| Formula | Case | Method | Remark | Result |
|---|---|---|---|---|
| Se-substituted β-Ga2O3 (C2/m, Se on O sites, Se/(Se+O) = 2.78 at.%, 1.6×10²¹ cm⁻³) | periodic array of neutral dopants, site beside 3 Ga (1 of them tetrahedral), at the undoped r2SCAN lattice, no spin-orbit coupling | HSE06 on r2SCAN geometries | not checked against measurements | theoretical mean energy of the second-lowest impurity band in the gap (above the valence band edge) 1.07 eV; theoretical bottom of the second-lowest impurity band in the gap (above the valence band edge) 0.87 eV; theoretical top of the second-lowest impurity band in the gap (above the valence band edge) 1.20 eV; filling of the second-lowest impurity band in the gap 100 %; share on Se of the second-lowest impurity band in the gap 40 %; share on Se's neighbors of the second-lowest impurity band in the gap 9 % |
| crystalline InGaZnO4 (R3m) at a substitutional Se doping level of 3.1×10²¹/cm³ (O-site fraction 6.25%) | crystal with Ga and Zn in separate layers, periodic array of neutral dopants, site beside 1 Ga and 3 Zn, at the undoped r2SCAN lattice, site symmetry 3m, no spin-orbit coupling | LAK on r2SCAN geometries | not checked against measurements; another form is close in energy, and other methods may prefer it; the valence band edge is ill-defined | theoretical mean energy of the second-lowest impurity band in the gap (above the valence band edge) 0.44 eV; theoretical bottom of the second-lowest impurity band in the gap (above the valence band edge) 0.19 eV; theoretical top of the second-lowest impurity band in the gap (above the valence band edge) 0.65 eV; filling of the second-lowest impurity band in the gap 100 %; share on Se of the second-lowest impurity band in the gap 33 %; share on Se's neighbors of the second-lowest impurity band in the gap 27 % |
| In-doped 3C-SiC (F-43m) with 6.25% of the C sites substituted (3.0×10²¹ cm⁻³) | periodic dopants in charge state q = 0, undoped lattice parameters from r2SCAN, w/o SOC | DFT (r2SCAN) | not checked against measurements; the valence band edge is ill-defined | theoretical mean energy of the second-lowest impurity band in the gap (above the valence band edge) 1.48 eV; theoretical bottom of the second-lowest impurity band in the gap (above the valence band edge) 1.05 eV; theoretical top of the second-lowest impurity band in the gap (above the valence band edge) 1.90 eV; filling of the second-lowest impurity band in the gap 78 %; share on In of the second-lowest impurity band in the gap 31 %; share on In's neighbors of the second-lowest impurity band in the gap 24 % |
| S-doped SnO2 (P42/mnm, 2.08% of O sites substituted, 1.1×10²¹ cm⁻³) | periodic array of neutral dopants, at the undoped r2SCAN lattice, site symmetry m, no spin-orbit coupling | HSE06 on r2SCAN geometries | not checked against measurements; another form is close in energy, and other methods may prefer it | theoretical mean energy of the second-lowest impurity band in the gap (above the valence band edge) 0.66 eV; theoretical bottom of the second-lowest impurity band in the gap (above the valence band edge) 0.63 eV; theoretical top of the second-lowest impurity band in the gap (above the valence band edge) 0.68 eV; filling of the second-lowest impurity band in the gap 100 %; share on S of the second-lowest impurity band in the gap 50 %; share on S's neighbors of the second-lowest impurity band in the gap 3 % |
| Ge-doped 4H-SiC (P6₃mc, 1.3×10²¹ cm⁻³, 2.78% of C sites substituted) | neutral dopants periodically arranged on quasi-cubic sites (4 Si neighbors, symmetry 3m), undoped lattice constants from r2SCAN, SOC omitted | TASK on r2SCAN geometries | not checked against measurements; another form is close in energy, and other methods may prefer it; the valence band edge is ill-defined | theoretical mean energy of the second-lowest impurity band in the gap (above the valence band edge) 0.48 eV; theoretical bottom of the second-lowest impurity band in the gap (above the valence band edge) 0.13 eV; theoretical top of the second-lowest impurity band in the gap (above the valence band edge) 0.73 eV; filling of the second-lowest impurity band in the gap 100 %; share on Ge of the second-lowest impurity band in the gap 27 %; share on Ge's neighbors of the second-lowest impurity band in the gap 18 % |
| bismuth-doped 3C-SiC (F-43m) with [Bi_C] = 7.6×10²⁰ cm⁻³ (1.56% of that sublattice) | periodic dopants in charge state q = 0, undoped lattice parameters from r2SCAN, w/o SOC | TASK on r2SCAN geometries | not checked against measurements; the valence band edge is ill-defined | theoretical mean energy of the second-lowest impurity band in the gap (above the valence band edge) 0.42 eV; theoretical bottom of the second-lowest impurity band in the gap (above the valence band edge) 0.22 eV; theoretical top of the second-lowest impurity band in the gap (above the valence band edge) 0.59 eV; filling of the second-lowest impurity band in the gap 100 %; share on Bi of the second-lowest impurity band in the gap 27 %; share on Bi's neighbors of the second-lowest impurity band in the gap 13 % |
| S-substituted β-Ga2O3 (C2/m, S on O sites, S/(S+O) = 5.56 at.%, 3.2×10²¹ cm⁻³) | periodic array of neutral dopants, site beside 3 Ga (1 of them tetrahedral), at the undoped r2SCAN lattice, no spin-orbit coupling | LAK on r2SCAN geometries | not checked against measurements; the valence band edge is ill-defined | theoretical mean energy of the second-lowest impurity band in the gap (above the valence band edge) 0.55 eV; theoretical bottom of the second-lowest impurity band in the gap (above the valence band edge) 0.42 eV; theoretical top of the second-lowest impurity band in the gap (above the valence band edge) 0.68 eV; filling of the second-lowest impurity band in the gap 100 %; share on S of the second-lowest impurity band in the gap 35 %; share on S's neighbors of the second-lowest impurity band in the gap 7 % |